First-principles data

Task: estimate the GGA-PBEsol result for the solute Sn on the (111) surface of Rh (Fm-3m) (unreconstructed, with the B step (close-packed, with a triangular microfacet), on the vicinal (332) surface with terraces 12.3 Å wide, one Sn per 8.0 Å of step) (remark: the same calculation in r2SCAN+rVV10 missed its lab check).
Answer: step-edge binding energy Eb (most favourable terrace site to most favourable step site, positive for attraction to the step) 0.42 eV, change in step formation energy per unit length when Sn moves from a terrace site to a step site -52 meV/Å, base-10 logarithm of the occupation of the most favourable step site relative to the most favourable terrace site (dilute Boltzmann approximation, 25 °C) 7.1, base-10 logarithm of the occupation of the most favourable step site relative to the most favourable terrace site (dilute Boltzmann approximation, 200 °C) 4.5 and base-10 logarithm of the occupation of the most favourable step site relative to the most favourable terrace site (dilute Boltzmann approximation, 400 °C) 3.1